Computed values

We ran HSE06 on tantalum at an interstitial site in ζ-niobia (chemical potentials referenced to the elemental phases) (remark: a lower state may be missing; an unsure finite-size correction; the guest may have taken a host atom's site; a hybrid suits this metal reservoir poorly; not checked against measurements) and found that its ΔH_f (E_F = E_VBM + E_g/2) is -8.25 eV, its most stable charge state with the Fermi level at midgap is 5 e and its charge-state +5 formation energy (E_F at the VB maximum) is -18.68 eV.